Computed values

Task: estimate the PBE+D3 result for NaBiS2 (I41/amd, no. 141).
Answer: formation energy -0.8 eV/atom

Task: estimate the DFT (PBE) result for FeBiI (Pmn21, no. 31).
Answer: net magnetic moment 0.6 μB/atom

Q: What does PBE+D3 give for Ga5PSb4 (P4/mmm, no. 123) (remark: doubtful)?
A: The density of states within about 0.2 eV of the Fermi level is 0.474 states/eV per atom.

Q: What does PET-OMAD-S (machine-learned potential) give for NbSiC2 (P63mc, no. 186) (16 GPa)?
A: The volume is 11 Å³/atom.

Q: What does vdW-DF-C09 give for monoclinic Ag2CO3 ((100) biaxial strain, ε_∥ = +4.5%, ε_⊥ = 0)?
A: The calculated band gap is 0.5 eV.
Experiment gives unstrained Ag2CO3 (monoclinic, P21/m) a band gap of 2.5 eV.

Task: estimate the DFT (PBEsol) result for ZnCdGaAl3O8 (R3m, no. 160) ((0001)-plane biaxial strain: -1.5%).
Answer: volume 10 Å³/atom

Task: estimate the DFT-LDA result for VZr2Se6 (P-3m1, no. 164).
Answer: density of states within about 0.2 eV of the Fermi level 0.353 states/eV per atom, spin polarisation near the Fermi level 53.90 % and largest spin moment on one atom 1.218 μB

Q: What does DFT (PBEsol) give for TiSi (Cmmm)?
A: The volume is 14 Å³/atom.

Task: estimate the r2SCAN+rVV10 result for CdSn5S6 (Pm, no. 6) ((010)-plane biaxial strain: -0.75%).
Answer: lattice constant a 5.909 Å, lattice constant b 4.016 Å, lattice constant c 11.99 Å, density 5.312 g/cm³, mean distance to the nearest neighbour 2.616 Å and shortest distance from S to its first shell of neighbours 2.556 Å

Task: estimate the DFT (PBEsol) result for a free-standing 2D crystal of NaGaSSe.
Answer: density of states within about 0.2 eV of the Fermi level 1.376 states/eV per atom

Task: estimate the PW91 result for TaTiGe2Si2 (F222, no. 22) (keeping the ZrTiGe2Si2 lattice).
Answer: density of states within about 0.2 eV of the Fermi level 0.346 states/eV per atom

Task: estimate the DFT (PBE) result for PbGeC2 (P-4m2, no. 115) ([110] axis strained uniaxially by -1%).
Answer: lowest optical phonon at the zone centre (negative if imaginary) 127.4 cm⁻¹